Computed values

CHCHC(O)CHCCHC* dissociation to CCHC(O)CHCCHC* + H* at the (0001) surface of ruthenium was studied in r²SCAN+rVV10//rev-vdW-DF2 (remark: the same calculation in rev-vdW-DF2 missed its lab check), where its forward activation barrier from the adsorbed reactant equals 0.26 eV.
Within optB88-vdW//rev-vdW-DF2, Ir(CH2CHCH2)2* dissociation to Ir(CH2CHCH2)(CH2CCH2)* + H* at the (211) surface of iridium (remark: the same calculation in rev-vdW-DF2 missed its lab check) is found to have a forward activation barrier from the adsorbed reactant of 0.66 eV.
the bond scission of adsorbed CHNH2 that gives NH2* and CH* on the Al-terminated (110) surface of Al3Ta was studied in optB88-vdW//rev-vdW-DF2 (remark: the same calculation in rev-vdW-DF2 missed its lab check), where its forward activation barrier from the adsorbed reactant equals 0.63 eV.
Within RPBE//rev-vdW-DF2, the reaction Mo((CH3)3CN)2(N(CH3)2)2* → Mo((CH3)3CN)2(N(CH3)2)* + N(CH3)2* on Mo(110) precovered with 9.1 O per nm² (1.75 nm² cell) (remark: the layer rearranges into a higher form than its reference, and a lower one may exist; the saddle has no imaginary mode on a rigid slab; the reactant is unbound in this method, so this means little; the top lies below the separated reactants or products) is found to have a forward activation barrier from the adsorbed reactant of -0.48 eV.
the reaction C2H2* → 2 CH* on Ni-terminated δ-Ni2Si(100) (axes b < a < c) was studied in RPBE//rev-vdW-DF2 (remark: the saddle has no imaginary mode on a rigid slab; the surface itself rearranges; the barrier may be too low, as DFT didn't follow the whole path), where its forward activation barrier from the adsorbed reactant equals 1.69 eV and its transition-state energy referenced to the vapor-phase reactant equals 0.26 eV.
Within RPBE//rev-vdW-DF2, CH3CH2CH2CH* dissociation to CH3CH2CH2C* + H* at the (111) surface of rhodium is found to have a forward activation barrier from the adsorbed reactant of 0.02 eV.
the reaction SiClN(C(CH3)(NCH3))(CH3)* → SiN(C(CH3)(NCH3))(CH3)* + Cl* on Si-terminated MnP-type RhSi(011) (axes b < a < c) was studied in RPBE//rev-vdW-DF2 (remark: the saddle has no imaginary mode on a rigid slab), where its forward activation barrier from the adsorbed reactant equals 0.23 eV.
Within optB88-vdW//rev-vdW-DF2, the reaction Ni(acac)2* → Ni(CH3C(O)CC(CH3)O)(acac)* + H* on Al/Ni-terminated NiAl(110) precovered with 1.8 acac per nm² (1.64 nm² cell, acac: acetylacetonate) (remark: the same calculation in rev-vdW-DF2 missed its lab check on clean surfaces' barriers) is found to have a forward activation barrier from the adsorbed reactant of 1.29 eV and a transition-state energy referenced to the vapor-phase reactant of -0.76 eV.
Within RPBE//rev-vdW-DF2, the reaction SiHI2* → SiI2* + H* on Ni/Si-terminated NiSi(010) (axes b < a < c) (remark: a bond is so stretched that an adsorbate may be little more than its pieces; the barrier may be far too high, as the path may not begin at the reactant's lowest pose) is found to have a forward activation barrier from the adsorbed reactant of 0.19 eV.
Within RPBE//rev-vdW-DF2, Mo(NH2)(CO)4* dissociation to Mo(NH)(CO)4* and H* on the Mo/N termination of β-Mo2N(001) (remark: only an estimate, as no saddle converged) is found to have a forward activation barrier from the adsorbed reactant of 1.18 eV.
the reaction Ti(NH3)Cl2* → Ti(NH2)Cl2* + H* on N/Ti-terminated TiN(100) was studied in optB88-vdW//rev-vdW-DF2 (remark: the same calculation in rev-vdW-DF2 missed its lab check), where its forward activation barrier from the adsorbed reactant equals 0.74 eV.
Cl loss from SiCl2* to give SiCl* and Cl* on the Si-terminated (210) facet of TiSi (axis convention b < c < a) was studied in RPBE//rev-vdW-DF2, where its forward activation barrier from the adsorbed reactant equals 0.17 eV and its transition-state energy referenced to the vapor-phase reactant equals -1.30 eV.
Within optB88-vdW//rev-vdW-DF2, the dissociation step N2(ad) → 2 N(ad) on tetragonal MoSi2(112) with Si termination and 9.7 × 10¹⁴ preadsorbed N atoms per cm² (periodic surface cell of 1.24 square nanometres) (remark: the same calculation in rev-vdW-DF2 missed its lab check on clean surfaces' barriers; the surface itself rearranges; the layer has a lower arrangement that the search missed; may include a further rebuilding of the surface) is found to have a forward activation barrier from the adsorbed reactant of 0.85 eV.
the reaction Al(CH3CH(CH3)O)(CH3)* → Al(CH3CH(CH3)O)* + CH3* on Al-terminated γ-TiAl(110) was studied in rev-vdW-DF2 (remark: this method missed its lab check), where its forward activation barrier from the adsorbed reactant equals 0.95 eV.
Within r²SCAN+rVV10//rev-vdW-DF2, the bond scission of adsorbed CHNH that gives CH* and NH* on the Al-terminated (100) surface of RuAl (remark: the same calculation in rev-vdW-DF2 missed its lab check) is found to have a forward activation barrier from the adsorbed reactant of 1.32 eV.
Within optB88-vdW//rev-vdW-DF2, surface decomposition of SiClI2* to SiI2* + Cl* on the Si termination of Mo3Si(110) (remark: the same calculation in rev-vdW-DF2 missed its lab check) is found to have a forward activation barrier from the adsorbed reactant of 0.61 eV.
Within optB88-vdW//rev-vdW-DF2, the decomposition CH3O* → CH3* + O* over Si-terminated PtSi(011), indexed with b < a < c (remark: the same calculation in rev-vdW-DF2 missed its lab check) is found to have a forward activation barrier from the adsorbed reactant of 2.13 eV.
Within r²SCAN+rVV10//rev-vdW-DF2, the reaction cyclo[CH2CH2CHCHCH]* → CpH* + H* on Si-terminated NiSi2(111) (remark: the same calculation in rev-vdW-DF2 missed its lab check; the barrier may be too low, as DFT didn't follow the whole path) is found to have a forward activation barrier from the adsorbed reactant of 1.09 eV.
cyclo[CH2CH2CH2CH2CH2CH2]* → cyclo[CH2CH2CH2CH2CH2CH]* + H* on Ni(111) was studied in optB88-vdW//rev-vdW-DF2 (remark: the same calculation in rev-vdW-DF2 missed its lab check), where its forward activation barrier from the adsorbed reactant equals 0.83 eV and its transition-state energy referenced to the vapor-phase reactant equals 0.11 eV.
Within rev-vdW-DF2, the elementary step H2* → 2 H* on CoAl(110) with mixed Al/Co termination (remark: this method missed its lab check; it probably has a faster way to split; the saddle is mainly another motion than the bond's breaking) is found to have a forward activation barrier from the adsorbed reactant of 0.07 eV and a transition-state energy referenced to the vapor-phase reactant of 0.03 eV.
CH2NH2(a) → CHNH2(a) + H(a) on CoSi(100)-Co/Si was studied in optB88-vdW//rev-vdW-DF2 (remark: the same calculation in rev-vdW-DF2 missed its lab check; the barrier may be too low, as DFT didn't follow the whole path), where its forward activation barrier from the adsorbed reactant equals 1.07 eV.
dissociation of adsorbed AlH2(CH3CH(CH3)O) into adsorbed AlH(CH3CH(CH3)O) and an adsorbed H atom on the Al-terminated (110) surface of Al3Ti was studied in rev-vdW-DF2 (remark: this method missed its lab check), where its forward activation barrier from the adsorbed reactant equals 0.38 eV and its transition-state energy referenced to the vapor-phase reactant equals -2.00 eV.
the reaction (CH3)2NNH2* → CH3N(CH2)NH2* + H* on W(110) was studied in RPBE//rev-vdW-DF2, where its forward activation barrier from the adsorbed reactant equals 0.59 eV and its transition-state energy referenced to the vapor-phase reactant equals -0.12 eV.
CH3C(O)N* dissociation to CH3CN* + O* at the (111) surface of copper was studied in r²SCAN+rVV10//rev-vdW-DF2 (remark: the same calculation in rev-vdW-DF2 missed its lab check), where its forward activation barrier from the adsorbed reactant equals 1.14 eV.
surface decomposition of CNH* to CN* + H* on the Si termination of TaSi2(10-12) was studied in RPBE//rev-vdW-DF2 (remark: the surface itself rearranges; the barrier may be far too high, as the path may not begin at the reactant's lowest pose), where its forward activation barrier from the adsorbed reactant equals 1.30 eV.
the reaction Ta(NH)F5* → Ta(HF)NF4* on N-terminated ε-TaN(10-11) was studied in r²SCAN+rVV10//rev-vdW-DF2 (remark: the same calculation in rev-vdW-DF2 missed its lab check; a lower path, on which other bonds change too, may exist; the barrier may be far too high, as the path may not begin at the reactant's lowest pose; only an estimate, as no saddle converged), where its forward activation barrier from the adsorbed reactant equals 2.38 eV.
Within RPBE//rev-vdW-DF2, surface decomposition of HCO* to CH* + O* on the Si termination of CoSi2(111) is found to have a forward activation barrier from the adsorbed reactant of 1.08 eV.
dissociation of adsorbed AlCl2I into AlCl2* and I* on Al-terminated θ-CuAl2(001) was studied in optB88-vdW//rev-vdW-DF2 (remark: the same calculation in rev-vdW-DF2 missed its lab check), where its forward activation barrier from the adsorbed reactant equals 0.32 eV and its transition-state energy referenced to the vapor-phase reactant equals -1.77 eV.
CH3N(CH3)CHCN(CH3)CH3* dissociation to CH3N(CH2)CHCN(CH3)CH3* + H* at the (0001) surface of cobalt was studied in r²SCAN+rVV10//rev-vdW-DF2 (remark: the same calculation in rev-vdW-DF2 missed its lab check), where its forward activation barrier from the adsorbed reactant equals 0.99 eV.